DFT results

formula	case	theory	remark	result
non-crystalline SiO<sub>2</sub>	one H2O molecule, in the ring of 11 Si and 11 O forming one cell's limiting constriction, whose centre lies 2.18 Å from the nearest atom of the undistorted network, shortest contact 1.71 Å for H···O	rev-vdW-DF2 on r2SCAN+rVV10 geometries	the same calculation in r2SCAN+rVV10 missed its lab check on average over such films; a learned potential made the glass; a lower path may be missing; the top is approximate, as no saddle converged	barrier to permeation (highest point of the easiest path through the glass, relative to the free gas) 0.30 eV; barrier to diffusion (highest point of the easiest path through the glass, relative to the lowest site) 0.80 eV
amorphous organosilicate dielectric (SiCOH) averaging 0.67 methyl groups per silicon atom (simulated as Si<sub>27</sub>C<sub>18</sub>O<sub>45</sub>H<sub>54</sub>)	one HF molecule, diffusion bottleneck in a single cell, its center 1.94 Å from the closest atom of the guest-free glass, closest contact d(H–O) = 2.08 Å	rev-vdW-DF2 on r2SCAN+rVV10 geometries	not checked against measurements; the glass is a bond-switching model; one of the path's saddles is unconfirmed, so the barrier may be too low; a lower path may be missing	barrier to permeation (highest point of the easiest path through the glass, relative to the free gas) -0.10 eV; barrier to diffusion (highest point of the easiest path through the glass, relative to the lowest site) 0.44 eV
Si<sub>42</sub>C<sub>10</sub>O<sub>64</sub> model of amorphous silicon oxycarbide containing 9 at.% carbon and no hydrogen	one H2 molecule, bottleneck of one cell, ring = 12 Si + 1 C + 11 O, d(bottleneck center–nearest atom) = 2.84 Å in the unperturbed host, guest–host d<sub>min</sub> = 2.49 Å for H···O	r2SCAN+rVV10	not checked against measurements; the glass is a bond-switching model	barrier to permeation (highest point of the easiest path through the glass, relative to the free gas) -0.06 eV; barrier to diffusion (highest point of the easiest path through the glass, relative to the lowest site) 0.07 eV; zero-point correction to the barrier to permeation 0.06 eV